ZnMgAg (space group Cmcm) by PET-OMAD-S (machine-learned potential) (remark: doubtful: the cell and its end members may not have kept one structure) -> mixing enthalpy with respect to P63/mmc AgZn2 and P63/mmc AgMg2 -60.96 meV atom⁻¹